First-principles data

CH2CCHC adsorbed on Al-terminated Ni2Al3(10-11); rev-vdW-DF2; smallest bond length between C of the adsorbate and Al of the surface: 1.97 Å; longest intra-adsorbate C-C bond length: 1.51 Å; adsorbate C–H bond length: 1.10 Å
rhombohedral LaAlO3 (R-3c), N on O's site, net spin 1 μB at charge +4 and 0 μB at charge +3; hybrid DFT (HSE06) (remark: it has rearranged away from the named sites; such values missed their lab check); ħΩ (charge +4, +4/+3 configuration coordinate): 31 meV; energy released on relaxing charge state +3 from the equilibrium geometry of charge state +4 to its own: 1.59 eV; SHR in charge state +3, from the geometry of charge state +4: 38; ħΩ (charge +3, +4/+3 configuration coordinate): 37 meV; emission linewidth at 0 K for electron capture by the +4 charge state: 0.62 eV
β-Si3N4(0001) covered with NH2 (6.0 nm⁻²) and NH (6.0 nm⁻²), band of the N-C stretch of CH3 bonded to N (mixed with the C-C stretch of CH3 bonded to C; the 2nd highest in wavenumber of 3 such; one mode per cell) at the reacting site after the step N-H* + Hf(NEtMe)4 → N-Hf(NEtMe)3* + HNEtMe, in-plane cell area of 1.5 nm²; r2SCAN+rVV10 (remark: the product may have lower forms); relative contribution of the named vibration to the band: 40 %
amorphous Na2Si2O5, reaction Si-O + HF → Si-F + H-O of one molecule with one Si-O bond, at one 1.64 Å bond picked as typical, with the attacked Si bonded to 4 O, and the leaving O to 2 Si at an angle of 130° to the bond; transition-state theory on r2SCAN+rVV10 (remark: not checked against measurements; a learned potential made the glass; other bonds change too; may be several orders of magnitude too high; the search is unsure in glasses with a metal; the highest of 2 saddles; includes the molecule's move from another atom, where it may react more easily; no tunnelling or back reaction); lg k at 25 °C (rate constant k in s⁻¹, reactant molecule already beside the bond): -18.6
surface reaction SiHCH2CHCH2_ads → CH2CHCH2_ads + SiH_ads at the Co/Si-terminated (110) surface of CoSi2; optB88-vdW//rev-vdW-DF2 (remark: the same calculation in rev-vdW-DF2 missed its lab check; the surface itself rearranges); forward activation barrier from the adsorbed reactant: 1.20 eV
HF2⁻-induced Si-O bond cleavage of the Si(C6H5)(OH)2-OSiH3 cluster (low-k film or silane monolayer model) in aqueous solution, 3 additional explicit H₂O, etchant at 1 mol L⁻¹, associative reaction path; ωB97M-V/SMD//B3LYP-D4 (remark: this method missed its lab check); electronic energy of the reactant complex relative to the isolated reactants: -53.7 kJ mol⁻¹; electronic energy of TS1 (Si–F bond formation) relative to the isolated reactants: -19.3 kJ mol⁻¹; electronic energy of INT1 (adduct) relative to the isolated reactants: -46.2 kJ mol⁻¹; TS2 electronic energy (H transfer, vs. free reactants): -40.5 kJ mol⁻¹; ΔE_elec of INT2 (adduct) vs. separated reactants: -39.7 kJ mol⁻¹; electronic energy change from the separated reactants to transition state 3 (Si-O bond dissociation): -36.0 kJ mol⁻¹
CuAl2 (copper dialuminide) (I4/mcm, No. 140), Mn replacing Cu (Mn(Cu)), θ phase, 96-atom host supercell; DFT (r2SCAN) (remark: leaves out electrons at density maxima between the atoms); q_Bader(Mn): -1.84 e
substrate-free HfO2 film with a thickness of 6 cation layers, cut parallel to the (001) plane of the polar Pca21 crystal, P ∥ c, 1×2 lateral cell, 2 OH⁻ on the positive end and 2 H⁺ on the negative end, 1 Hf replaced by Al and 1 O replaced by F per 52 Å² cell, dopants in cation layer 1 counted from the negative face; PBEsol on r2SCAN+rVV10 geometries (remark: the same calculation in r2SCAN+rVV10 missed its lab check; includes a rearrangement of a face with the dopants in the middle); Al segregation energy ΔE_seg (mid-film reference, negative when energetically preferred): -1.119 eV per Al
BAs (F-43m) with 6.25% of the As atoms replaced by C (2.3×10²¹ cm⁻³), periodic dopants in the neutral charge state, lattice vectors of the r2SCAN-relaxed undoped host, spin-orbit effects omitted; TASK on r2SCAN geometries (remark: the same calculation in HSE06 missed its lab check); calculated ΔEg (undoped host, same hole density, jellium background): 0.039 eV; hole optical mass in the jellium-doped pure host at equal carrier density: 0.343 m_e; unscreened free-carrier plasma energy of the dopant-free host under p-type jellium doping to the same carrier concentration: 3.03 eV
RuCl2(CO)3 + CH3 → RuCl(CO)3 + CH3Cl (abstraction, gas phase); r2SCAN-D4//ωB97X-D3(BJ) (ωB97X-V for some structures) (remark: the same calculation in ωB97M-V missed its lab check on activation energies); enthalpy of activation at 298 K (doublet pathway, from separated reactants): 18.3 kJ mol⁻¹
α-cristobalite SiO2(101) with 4.9 single silanols per nm², band of the symmetric C-H stretch of CH3 bonded to O (3 modes per cell) at the reacting site before the step O-Hf(OMe)3* + H2O → O-Hf(OH)(OMe)2* + MeOH (earlier: Hf(OMe)4 monomer binds at O-H and loses OMe as MeOH), 1.6 nm² cell; r2SCAN+rVV10 (remark: such values missed their lab check in r2SCAN+rVV10); intensity-weighted mean harmonic frequency: 2987 1/cm; fundamental frequency in the Morse oscillator model: 2855 1/cm; ν̃_harm with H replaced by ²H: 2138 1/cm
amorphous La2Hf2O7, reaction La-O + NH3 → La-NH2 + H-O of one molecule with one La-O bond, at one 2.43 Å bond picked for a low transition state, with the attacked La bonded to 5 O, and the leaving O to 1 Hf and 2 La at angles of 118° and 129° to the bond; r2SCAN+rVV10 (remark: a learned potential made the glass; the attacked bond doesn't fully break); calculated Γ-point band gap of the cell at the transition state: 4.21 eV; calculated Γ-point band gap of the product supercell: 4.10 eV
gas-phase dissociative electron attachment e⁻ + SbCl3(NMe3) → SbCl2(NMe3) + Cl⁻; CCSD(T)//ωB97X-D3(BJ) (remark: not checked against measurements); thermochemical onset at 0 K: -0.02 eV
HCO on O-precovered Ru(0001) (5.9 O/nm²), in-plane cell area 1.02 nm²; RPBE//rev-vdW-DF2 (remark: the same calculation in rev-vdW-DF2 missed its lab check on clean surfaces); formation energy w.r.t. CH4(g) + H2O(g) + H2(g): 1.99 eV
amorphous oxide of In and Zn in the atomic ratio 1:1, O atom (bonded to 3 In and 1 Zn; to 4 In and 1 Zn without the defect; 3.37 Å from the defect) at an O vacancy (charge +2; the missing O was bonded to 3 In and 1 Zn; nearest metals In at 2.0 Å, Zn at 2.2 Å, In at 2.4 Å, In at 2.5 Å and In at 3.5 Å); DFT (r2SCAN) (remark: not checked against measurements; a learned potential made the glass; without the cell's charged background, about 0.2 eV higher per unit of positive charge; with the core hole its sign may differ); initial-state chemical shift of the O 1s binding energy from its mean in the defect-free film: -0.08 eV; initial-state ΔBE(O 1s) vs. the same atom without the defect: -0.40 eV
Ge4Se3S (P-1, No. 2), Si interstitial (Si(i)), ordered alloy, under the most favorable growth conditions for the defect, Δμ_Si = -1.06 eV relative to the elemental phase; r2SCAN+rVV10 with HSE06 band edges (remark: a lower state may be missing; not checked against measurements); formation energy with the Fermi level at midgap: 2.92 eV